Simulation summary

According to ωB97M-V//r2SCAN+rVV10, the reaction H* + H* → H2(g) (recombinative desorption) at the two atoms of one dimer (Si-H and Si-H) on H-covered Si(001)-2×1, strained by −1.5% in its plane (2.29 nm² cell) (remark: r2SCAN+rVV10 missed its lab check on barriers) has an Ea of 2.92 eV and a reverse activation energy from the adsorbed products of 0.65 eV.